First-principles data

Compound & Space group & Theory & Remark & Result \\
\hline
NiSb(PO4)2 & P2_1/m, no. 11 & r2SCAN+U & - & elastic constant (C11) 118 GPa; elastic constant (C12) 35.8 GPa; elastic constant (C13) 25.5 GPa; elastic constant (C22) 110 GPa; elastic constant (C23) 20.6 GPa; elastic constant (C33) 117 GPa \\
Sr5YTe6 & C2/m, no. 12 & r2SCAN+rVV10 & - & elastic constant (C44) 36.2 GPa; elastic constant (C55) 36.0 GPa; elastic constant (C66) 26.5 GPa; elastic constant (C15) -13.4 GPa; elastic constant (C25) 13.9 GPa; elastic constant (C35) 0.1 GPa \\
Y3PtAl3 & C2/m, no. 12 & r2SCAN & - & elastic constant (C44) 51.4 GPa; elastic constant (C55) 40.1 GPa; elastic constant (C66) 33.6 GPa; elastic constant (C15) -8.5 GPa; elastic constant (C25) 7.5 GPa; elastic constant (C35) -2.8 GPa \\
rock-salt LaBi & - & r2SCAN+rVV10 & - & elastic constant (C11) 131 GPa; elastic constant (C12) 14.2 GPa; elastic constant (C44) 19.7 GPa \\
LiCoPdO4 & Imma, no. 74 & r2SCAN+U & - & elastic constant (C44) 89.7 GPa; elastic constant (C55) 84.5 GPa; elastic constant (C66) 53.5 GPa \\
C12H7N2O7Pr & Cc & r2SCAN+rVV10 & - & elastic constant (C11) 80.2 GPa; elastic constant (C12) 32.1 GPa; elastic constant (C13) 26.9 GPa; elastic constant (C22) 80.6 GPa; elastic constant (C23) 26.9 GPa; elastic constant (C33) 32.3 GPa \\
NaBaScSi2O7 & P2_1/m, no. 11 & r2SCAN & - & elastic constant (C44) 30.3 GPa; elastic constant (C55) 57.9 GPa; elastic constant (C66) 52.2 GPa; elastic constant (C15) -18.2 GPa; elastic constant (C25) 2.9 GPa; elastic constant (C35) 1.6 GPa \\
LaMg11Al & C2/m, no. 12 & r2SCAN & - & elastic constant (C46) -0.2 GPa \\
C6H7N3 & P2_1/c, no. 14 & r2SCAN+rVV10 & - & elastic constant (C11) 16.2 GPa; elastic constant (C12) 4.5 GPa; elastic constant (C13) 11.7 GPa; elastic constant (C22) 26.5 GPa; elastic constant (C23) 8.4 GPa; elastic constant (C33) 29.1 GPa \\
Y2SiO5 & P21/c & r2SCAN & - & elastic constant (C46) -14.0 GPa \\
Au4GaSn5 & Immm, no. 71 & r2SCAN & - & elastic constant (C44) 14.2 GPa; elastic constant (C55) 7.1 GPa; elastic constant (C66) 16.8 GPa \\
PbBiVO5 & P-1, no. 2 & r2SCAN & - & elastic constant (C44) 21.4 GPa; elastic constant (C55) 35.5 GPa; elastic constant (C66) 18.7 GPa; elastic constant (C14) -10.8 GPa; elastic constant (C15) -4.7 GPa; elastic constant (C16) 12.3 GPa \\
LiBa2GaS4 & P21/m & r2SCAN+rVV10 & - & elastic constant (C46) -3.8 GPa \\
La3Au7Ge4 & C2/m & r2SCAN & - & elastic constant (C11) 148 GPa; elastic constant (C12) 74.2 GPa; elastic constant (C13) 73.9 GPa; elastic constant (C22) 164 GPa; elastic constant (C23) 78.7 GPa; elastic constant (C33) 159 GPa \\
HoNiGe & Pnma & r2SCAN & - & elastic constant (C11) 184 GPa; elastic constant (C12) 57.4 GPa; elastic constant (C13) 73.2 GPa; elastic constant (C22) 223 GPa; elastic constant (C23) 103 GPa; elastic constant (C33) 188 GPa \\
Ag6ClF7 & R3, no. 146 & r2SCAN & - & elastic constant (C11) 71.6 GPa; elastic constant (C12) 55.2 GPa; elastic constant (C13) 49.7 GPa; elastic constant (C33) 58.3 GPa; elastic constant (C44) 11.7 GPa; elastic constant (C14) 1.4 GPa \\
KTiBr3 & P1, no. 1 & r2SCAN+U+rVV10 & - & elastic constant (C11) 27.5 GPa; elastic constant (C12) 10.2 GPa; elastic constant (C13) 9.7 GPa; elastic constant (C22) 25.3 GPa; elastic constant (C23) 12.1 GPa; elastic constant (C33) 24.4 GPa \\
Mg2PdGa2 & C2/m, no. 12 & r2SCAN & - & elastic constant (C44) 30.2 GPa; elastic constant (C55) 26.0 GPa; elastic constant (C66) 24.4 GPa; elastic constant (C15) 2.1 GPa; elastic constant (C25) 4.1 GPa; elastic constant (C35) 10.3 GPa \\
Ba2Pd2Pt & Immm, no. 71 & r2SCAN & - & elastic constant (C11) 118 GPa; elastic constant (C12) 59.7 GPa; elastic constant (C13) 36.8 GPa; elastic constant (C22) 106 GPa; elastic constant (C23) 39.2 GPa; elastic constant (C33) 91.4 GPa \\
AgNi2GaF8 & Cmmm & r2SCAN+U & - & elastic constant (C44) 3.6 GPa; elastic constant (C55) 35.1 GPa; elastic constant (C66) -0.2 GPa \\
YScSe3 & C2/m & r2SCAN+rVV10 & - & elastic constant (C46) 5.5 GPa \\
MgP4O6Cl10 & P-1, no. 2 & r2SCAN+rVV10 & - & elastic constant (C11) 33.8 GPa; elastic constant (C12) 5.1 GPa; elastic constant (C13) 4.9 GPa; elastic constant (C22) 12.3 GPa; elastic constant (C23) 8.4 GPa; elastic constant (C33) 17.8 GPa \\
Ti3Se & Cmcm, no. 63 & r2SCAN & - & elastic constant (C44) 74.5 GPa; elastic constant (C55) 74.0 GPa; elastic constant (C66) 63.9 GPa \\
La4PtTe2S & P2/m, no. 10 & r2SCAN+rVV10 & - & elastic constant (C46) 8.8 GPa \\
Bi2InCrO6 & P21/c & r2SCAN+U & - & elastic constant (C44) 77.3 GPa; elastic constant (C55) 73.7 GPa; elastic constant (C66) 65.7 GPa; elastic constant (C15) -2.4 GPa; elastic constant (C25) 2.7 GPa; elastic constant (C35) 6.9 GPa \\
Sc3Pd2Ga & P4/mmm, no. 123 & r2SCAN & - & elastic constant (C11) 147 GPa; elastic constant (C12) 80.5 GPa; elastic constant (C13) 94.3 GPa; elastic constant (C33) 121 GPa; elastic constant (C44) 52.9 GPa; elastic constant (C66) 48.8 GPa \\
Pd5CuAl2 & Pbam & r2SCAN & - & elastic constant (C44) 88.2 GPa; elastic constant (C55) 77.1 GPa; elastic constant (C66) 31.8 GPa \\
disodium rhodizonate (NaC3O3) & - & r2SCAN & - & elastic constant (C44) 1.7 GPa; elastic constant (C55) 15.1 GPa; elastic constant (C66) 7.1 GPa \\
C12H18Au2CuN6 & P2_1, no. 4 & r2SCAN+rVV10 & - & elastic constant (C46) -3.2 GPa \\
Ca8CuN2 & C2/m, no. 12 & r2SCAN & - & elastic constant (C44) 11.6 GPa; elastic constant (C55) 15.4 GPa; elastic constant (C66) 8.6 GPa; elastic constant (C15) -0.5 GPa; elastic constant (C25) 1.7 GPa; elastic constant (C35) -2.9 GPa \\
SrHCl3 & P2_1/c, no. 14 & r2SCAN & - & elastic constant (C44) 13.3 GPa; elastic constant (C55) 15.8 GPa; elastic constant (C66) 12.0 GPa; elastic constant (C15) -6.0 GPa; elastic constant (C25) -1.4 GPa; elastic constant (C35) -6.1 GPa \\
Ca2GeAs2 & Cmc21 & r2SCAN & elastically unstable & elastic constant (C11) 102 GPa; elastic constant (C12) 35.7 GPa; elastic constant (C13) 20.8 GPa; elastic constant (C22) 89.1 GPa; elastic constant (C23) 28.3 GPa; elastic constant (C33) 89.1 GPa \\